Computed values

cubic diamond (C), (N_C–O_C) defect complex, charge 0, spin 1/2, about Cs symmetry, nucleus: C with 4 C at 1.53 to 1.55 Å, 2.33 Å from the atom with the most spin, mean of 2 alike
functional: r2SCAN on HSE06 geometries
remark: in a test radical the isotropic part was over 25% off the all-electron value
isotropic ¹³C hyperfine coupling constant: 49.5 MHz
dipolar ¹³C hyperfine coupling constant T (A∥ = a_iso + 2T): 4.43 MHz

4H-SiC, (B_Si–Sc_Si) defect complex, 4H polytype, charge -1, spin 1/2, on the hexagonal site of Si and the quasi-cubic site of Si, about Cs symmetry, nucleus: C with 1 B at 1.82 Å, 3 Si at 1.92 to 1.93 Å and 1 Sc at 2.81 Å, 2.97 Å from the atom with the most spin
functional: DD-PBE0 on HSE06 geometries
isotropic ¹³C hyperfine coupling constant: 23.6 MHz
dipolar ¹³C hyperfine coupling constant T (A∥ = a_iso + 2T): 5.40 MHz
spin-up minus spin-down electron count in the atom's Voronoi cell: 0.053 electrons